excess Sn atom in non-crystalline Ta₅₀Si₂₀N₃₀, relaxed from the largest voids, mean over sites
functional: r2SCAN
remark: a learned potential made the glass
Bader charge of Sn (at rest): -0.36 e
Bader volume of Sn (at rest): 21.0 Å³
magnetic moment of Sn (at rest): 0.0 μB
distance from Sn to its nearest atom (at rest): 2.60 Å

rutile stannic oxide, Ca_Sn, charge -2, atom: Sn with 6 O at 1.99 to 2.09 Å, 3.2 Å from the defect
functional: r2SCAN
Bader charge of Sn (ground state): 2.58 e
change in the Bader charge of Sn (from the perfect crystal): 0.00 e

IGZO [P2/m], Sn_Ga–N_O, Ga and Zn ordered in rows, charge 0, on the O site with 2 Ga at 1.88 to 2.15 Å and 2 Zn at 1.97 Å, atom: Sn with 4 O at 1.99 to 2.05 Å and 1 N at 2.06 Å, part of the defect
functional: r2SCAN
Bader charge of Sn (ground state): 2.38 e

wurtzite ZnO [P63mc], F on O's site next to Sn on Zn's site, charge +1, atom: Sn with 3 O at 2.09 to 2.10 Å, part of the defect
functional: r2SCAN
Bader charge of Sn (ground state): 1.42 e

BN [F-43m], Sn on N's site at the intrinsic stacking fault on (111), charge -1
functional: r2SCAN
Bader charge of Sn (on the site nearest the fault plane): 0.55 e
distance from Sn to its nearest atom (on the site nearest the fault plane): 1.931 Å
Bader charge of Sn (far from the fault): 0.56 e
distance from Sn to its nearest atom (far from the fault): 1.923 Å

O-terminated TiN(111) (1 ML of O on the sites of the next N layer, with H on one third of the O atoms), Sn atom (in C6H20N3Sn, which has no bond to the surface; bonded to 3 N) of reacted Sn(NMe2)4 (split into C6H20N3Sn (with H2 from the slab, with no bond to the surface) and C2H7N (with H from the slab, with no bond to the surface)), coverage 1.08 per nm²
functional: r2SCAN on r2SCAN+rVV10 geometries
remark: an idealized termination; other products may be lower
Bader charge of Sn (ground state): 1.26 e

aluminum nitride [P6₃mc], Sn_N at the (0001) I1 stacking fault, charge -1
functional: r2SCAN
Bader charge of Sn (on the site nearest the fault plane): -2.68 e
distance from Sn to its nearest atom (on the site nearest the fault plane): 2.327 Å
Bader charge of Sn (far from the fault): -2.70 e
distance from Sn to its nearest atom (far from the fault): 2.323 Å

excess Sn atom in non-crystalline AlN, charge +4, mean over cells' lowest sites
functional: r2SCAN
remark: a learned potential made the glass
Bader charge of Sn: 2.05 e
net spin moment: 0 μB

gallium(III) nitride [P6₃mc], Sn replacing N at the I_2 fault, (0001) plane,, charge -1
functional: r2SCAN
Bader charge of Sn (on the site nearest the fault plane): -0.54 e
distance from Sn to its nearest atom (on the site nearest the fault plane): 2.326 Å
Bader charge of Sn (far from the fault): -0.60 e
distance from Sn to its nearest atom (far from the fault): 2.331 Å

isolated Sn atom on substrate-free 1H-TaS₂ single layer with a through-thickness S divacancy, one S atom missing from each face at the same lateral site, where it lands
functional: rev-vdW-DF2
Bader charge of Sn: 0.60 e
Hirshfeld moment of Sn: 0.00 μB
net spin moment: 0 μB
shortest Sn-Ta distance: 3.14 Å

one Sn atom on free-standing monolayer 1H-WSe2 with O in place of one Se of the upper face, where it lands from above
functional: r2SCAN+rVV10
Bader charge of Sn: 0.40 e
Hirshfeld moment of Sn: 1.19 μB
net spin moment: 2 μB
shortest Sn-O distance: 2.28 Å

an extra Sn atom in amorphous Al2O3, charge +2, mean over cells
functional: r2SCAN
remark: a learned potential made the glass
Bader charge of Sn (at the start of migration): 1.43 e
net spin moment (at the start of migration): 0 μB
distance from Sn to its nearest atom (at the start of migration): 2.06 Å
strain energy of the glass (at the start of migration): 3.20 eV